Computed values

Task: estimate the DFT (LDA) result for monoclinic (P21/c) Hf0.5Zr0.5O2 with Al on 12.5% of the cation sites and W on 6.25% of the cation sites (stress-free, one quasi-random Hf13Zr13Al4W2O64 cell).
Answer: εr^S (static, mean) 19.7, lowest eigenvalue of the clamped static dielectric tensor 15.6, intermediate principal static κ at fixed strain 20.1 and highest principal static relative permittivity at constant strain 23.5

Task: estimate the DFT (LDA) result for Ga-doped polar orthorhombic Hf0.5Zr0.5O2 (Pca2₁) with Ga on 6.25% of cation sites and charge-compensating vacancies on 1.56% of O sites ((111) film, 0% epitaxial strain, one Hf15Zr15Ga2O63 SQS supercell) (remark: not checked against measurements).
Answer: εr^S (static, mean) 24.7, static dielectric constant normal to the film at fixed strain 25.5, mean optical dielectric constant 5.27, ε11^S (static, a = long axis) 20.5, static dielectric constant along b at fixed strain 25.4 and clamped static relative permittivity along the polar axis c 28.3

Q: What does r2SCAN+rVV10 give for tetragonal Hf0.5Zr0.5O2 in P42/nmc with non-compensating O vacancies at 1.56% of the O sites (epitaxial constraint: polar phase (111), biaxial strain +2%, orientation of lowest energy for this phase, 1 SQS, Hf16Zr16O63) (remark: this method missed its lab check; the tetragonal cell is distorted, and is tetragonal only on average)?
A: The εr^S (static, mean) is 39.4, the static permittivity normal to the film at fixed strain, with its fourfold axis at about 55° to the film's normal is 30.1, the lowest eigenvalue of the clamped static dielectric tensor is 17.6, the intermediate principal static κ at fixed strain is 38.6 and the highest principal static relative permittivity at constant strain is 62.0.

Q: What does DFT (LDA) give for La,F-codoped monoclinic HfO2 (P21/c) with La on 6.25% of cation sites and F on 3.12% of anion sites (0 GPa, Hf30La2O62F2 quasirandom supercell, single configuration)?
A: The εr^S (static, mean) is 18.0, the lowest eigenvalue of the clamped static dielectric tensor is 15.0, the intermediate principal static κ at fixed strain is 18.5 and the highest principal static relative permittivity at constant strain is 20.4.